Formula	Case	Method	Remark	Shortest bond length Ru-O [Å]	Longest bond length Ru-O [Å]	Height above the adsorbate-free surface's top heavy atom [Å]
uncovered (111) face of aluminum	Ru atom (bonded to 4 O) of intact adsorbed RuO4, coverage 0.91 per nm²	r2SCAN+rVV10	at best metastable, as a reacted form is lower	1.66	1.87	3.0